Simulation summary

monoclinic Fe2GeS2Se in Pc, No. 7; AM05 (remark: doubtful); hole eff. mass (directional harmonic avg.) 0.766 m₀
antifluorite K2O; r²SCAN (remark: doubtful); hole eff. mass (directional harmonic avg.) 4.434 m₀
rhombohedral LaFe3B4O12 in R32, No. 155, (0001)-plane biaxial strain: -0.75%; rSCAN (remark: not the ground state; doubtful); hole eff. mass (directional harmonic avg.) 2.522 m₀
CsPbFBr2 in P4/mmm, -1.5% uniaxial strain along [110]; DFT-LDA; hole eff. mass (directional harmonic avg.) 0.156 m₀; E(ε) − E(0) 0.386 meV/atom; uniaxial stress (+ tensile, − compressive) -0.224 GPa
trigonal Mo4S3Se3Te2 in P3m1, No. 156; GGA-PBEsol (remark: doubtful: the gap is so narrow that the bands may be inverted); hole eff. mass (directional harmonic avg.) 0.939 m₀
rhombohedral BiScAl2O6 in R3, No. 146; GGA-PBE; hole eff. mass (directional harmonic avg.) 1.497 m₀
tetragonal ScPO4 in I-4, No. 82, (001)-plane biaxial strain: +1.6%; r²SCAN (remark: doubtful); hole eff. mass (directional harmonic avg.) 2.041 m₀
ScVAs2Br2 in Pm, +1% uniaxial strain along [010]; PBE+D3(BJ) (remark: doubtful); hole eff. mass (directional harmonic avg.) 1.856 m₀
tetragonal CdPbO2 in P4mm, No. 99; DFT-LDA (remark: doubtful); hole eff. mass (directional harmonic avg.) 0.640 m₀
Cd2TiSnO6 in R3, -1% biaxial strain in the (0001) plane; GGA-PBEsol; hole eff. mass (directional harmonic avg.) 1.170 m₀; E(ε) − E(0) 2.535 meV/atom; mean in-plane stress σ_∥ (positive = tensile) -3.100 GPa
tetragonal Y2GeMoS8 in I-4m2, No. 119; GGA-PBE (remark: doubtful); hole eff. mass (directional harmonic avg.) 1.980 m₀
tetragonal In2AlSb3 in I-4m2, No. 119; r²SCAN; hole eff. mass (directional harmonic avg.) 0.090 m₀
calcite-type ScBO3, shear strain of +2.4% between the [0001] and [1-100] directions; vdW-DF-cx (remark: doubtful); hole eff. mass (directional harmonic avg.) 1.380 m₀
InBN2 in P3m1; PBE+SOC; hole eff. mass (directional harmonic avg.) 0.389 m₀
monoclinic CuP2 in P21/c, No. 14; DFT-LDA (remark: doubtful); hole eff. mass (directional harmonic avg.) 0.448 m₀
zinc-blende SiGe in F-43m, No. 216, (001)-plane biaxial strain: -0.75%; GGA-PBE; hole eff. mass (directional harmonic avg.) 0.136 m₀; E(ε) − E(0) 1.186 meV/atom; mean in-plane stress σ_∥ (positive = tensile) -1.107 GPa
hexagonal Y2InGaO6 in P-6m2, No. 187, (0001)-plane biaxial strain: +2%; WC; hole eff. mass (directional harmonic avg.) 1.074 m₀
monoclinic InGaAlP3 in Cm, No. 8; r²SCAN; hole eff. mass (directional harmonic avg.) 0.267 m₀
rhombohedral MgCaO2 in R-3m, No. 166; GGA-PBE; hole eff. mass (directional harmonic avg.) 0.909 m₀
Bi2CoAlO6 in R3; vdW-DF-C09; hole eff. mass (directional harmonic avg.) 1.866 m₀
monoclinic TaVS5 in P21/m, No. 11; GGA-PBEsol; hole eff. mass (directional harmonic avg.) 1.108 m₀
hexagonal InAlN2 in P-6m2, No. 187, with the lattice vectors of ScAlN2; r²SCAN; hole eff. mass (directional harmonic avg.) 0.598 m₀
tetragonal Ba2HfZrN4 in P4mm, No. 99; GGA-PBE; hole eff. mass (directional harmonic avg.) 0.454 m₀
δ-MgB2H8, (100)-plane biaxial strain: -0.5%; r²SCAN; hole eff. mass (directional harmonic avg.) 1.979 m₀; E(ε) − E(0) 0.117 meV/atom; mean in-plane stress σ_∥ (positive = tensile) -0.216 GPa